Calculations on RbLi₂F₃ (space group I4/mmm) with B3PW91 yield a calculated largest energy gap near the Fermi level of 9.803 eV and a calculated E_LUMO − E_HOMO of 9.803 eV.
Calculations on S on the As site (SAs) (site 3 of 8) in ordered In₀.₆₂₅Al₀.₃₇₅As (space group R3m) (1 out of 24) with DFT-HSE06 yield a calculated largest energy gap near the Fermi level of 0.648 eV and a calculated E_LUMO − E_HOMO of 0.000 eV.
Calculations on a neutral Ga monovacancy (VGa) in ordered Ga₀.₂Al₀.₈P₀.₈As₀.₂ (space group I4̄) (40-atom host supercell) with HSEsol yield a calculated largest energy gap near the Fermi level of 1.133 eV, a calculated E_LUMO − E_HOMO of 0.835 eV, a net spin magnetization integrated over the cell of 3 μ_B and a maximum atom-resolved spin moment of 0.364 μ_B.
With r2SCAN+D3(BJ), we obtain for Cu2ZnSiS4 (space group Pmn21) a calculated largest energy gap near the Fermi level of 1.871 eV and a calculated E_LUMO − E_HOMO of 1.871 eV. In the lab, it shows a band gap of 2.94 eV (orthorhombic, wurtzite-derived).
Calculations on a neutral Sb monovacancy (VSb) (9-fold site) in ordered Cs₁.₅K₀.₅AgSb (space group Pm) (32-atom host supercell) with r2SCAN+D3(BJ)-ATM yield a calculated largest energy gap near the Fermi level of 0.723 eV and a calculated E_LUMO − E_HOMO of 0.100 eV.
With MVS, we obtain for Sn on the Si site (SnSi) in Mg₂Si (space group Fm3̄m) (1 out of 16) a calculated largest energy gap near the Fermi level of 0.574 eV and a calculated E_LUMO − E_HOMO of 0.574 eV. Measurements on undoped Mg2Si (antifluorite, Fm-3m) find a band gap of 0.77 eV (0 K, indirect).
Calculations on a neutral Zn interstitial in MgZnO2 (space group Pmc21) (32-atom cell) with r2SCANh yield a calculated largest energy gap near the Fermi level of 1.770 eV and a calculated E_LUMO − E_HOMO of 1.184 eV. In experiments on Mg0.5Zn0.5O (alloy), the band gap is 4.5 eV (film).
Calculations on a neutral Sr-on-Y antisite (6-fold site) in SrCaY4S8 (space group R3m) (28-atom cell) with DFT-PBEsol yield a calculated largest energy gap near the Fermi level of 2.326 eV and a calculated E_LUMO − E_HOMO of 0.000 eV.
Calculations on a neutral Se vacancy in Cd5S3Se2 (space group Imm2) (30-atom cell) with DFT (LDA) yield a calculated largest energy gap near the Fermi level of 1.195 eV and a calculated E_LUMO − E_HOMO of 1.195 eV.
Calculations on IrAs3 (space group Im-3) with B3LYP yield a calculated largest energy gap near the Fermi level of 1.071 eV and a calculated E_LUMO − E_HOMO of 1.071 eV.
With r2SCAN+rVV10, we obtain for Pt substituting for Ga in alpha-Ga2O3 (space group R-3c) (1 in 16) a calculated largest energy gap near the Fermi level of 2.362 eV and a calculated E_LUMO − E_HOMO of 0.000 eV. In the lab, undoped Ga2O3 (α, corundum, R-3c) shows a band gap of 5.1 eV.
Calculations on ordered ZnS₀.₅Te₀.₅ (space group Cm) with DFT-HSE06 yield a calculated largest energy gap near the Fermi level of 1.165 eV and a calculated E_LUMO − E_HOMO of 1.165 eV. Experimentally, ZnS0.5Te0.5 (alloy) has a band gap of 2.36 eV.